Computed values

Within HSE06, the Cu13Pt2 (001) surface (P-1) (film thickness 10.9 Å) is found to have a density of states within about 0.2 eV of the Fermi level of 0.237 states/eV per atom. Within HSE06, the (11-20) surface of Ti4SnN2O (P-6m2) (6.1 Å film) is found to have a density of states within about 0.2 eV of the Fermi level of 0.380 states/eV per atom. the PtSc6Se2 (10-10) surface (P-62m) (film thickness 6.5 Å) was studied in HSE06, where its density of states within about 0.2 eV of the Fermi level equals 0.880 states/eV per atom. Within WC, the Ag2InMg8 (010) surface (Imm2) (film thickness 21.3 Å) is found to have a density of states within about 0.2 eV of the Fermi level of 0.384 states/eV per atom.